DFT results

Crystal, Space group, System, Functional, Computed band gap [eV]
Pd3W, #139, +1% axial strain in the [110] direction, HSE06, 0.00
CuIrTi, #63, lattice fixed to that of ZrIrCu, HSEsol+SOC, 0.00
Cd2GeLaSn, #107, -, HISS, 0.00
AsPt5Si, #123, -, HSEsol, 0.00
Cd3ZnS2Te2, Pmm2, -, SOGGA11-X, 3.13
AgAl2CuO4, #187, biaxially strained by -1.2% in the (0001) plane, HSE06, 2.46
Br2GeI, #12, external pressure of 2 GPa, HSE06+D3, 3.05
O8SiSn3, #65, -, HSE06, 3.23